DFT results

Compound  System  Functional  Remark  Result
single N₂ molecule on a suspended graphene membrane with one hydrogen-passivated pore (ten atoms of two fused rings removed, 8 edge sites, one H per site)  at the maximum of the minimum-energy path through the sheet  r2SCAN+rVV10  within the noise  4th highest harmonic frequency from the guest-only partial Hessian 93 cm⁻¹; harmonic wavenumber of the guest with the sheet held still (5th highest mode, negative if imaginary) -20 cm-1; ν‡ along the reaction coordinate (sheet held fixed) 56 cm⁻¹
one H2O molecule on free-standing monolayer h-BN with a six-atom hole (one ring) whose 6 rim atoms each carry one H  at the transition state for passing through  r2SCAN+rVV10  -  7th highest harmonic frequency from the guest-only partial Hessian 276 cm⁻¹; 8th highest harmonic frequency from the guest-only partial Hessian 248 cm⁻¹